First-principles data

crystal	symmetry	method	result
Rh3SrC	Pm-3m	r2SCAN meta-GGA	unscreened Drude plasma energy 4.13 eV; first (lowest) plasmon energy 12.30 eV; percentage of solar radiation absorbed by an opaque slab 45 %; T_vis of a 10 nm film 19 %; interband ε2 averaged over 800–2500 nm 18
Ni8SiP2	Immm	r2SCAN meta-GGA	unscreened Drude plasma energy 3.29 eV; minimum unscreened plasma energy over polarizations 2.65 eV; first (lowest) plasmon energy 20.61 eV; LSPR quality factor −ε′/ε″ (λ = 633 nm) 0.42; percentage of solar radiation absorbed by an opaque slab 40 %; T_vis of a 10 nm film 28 %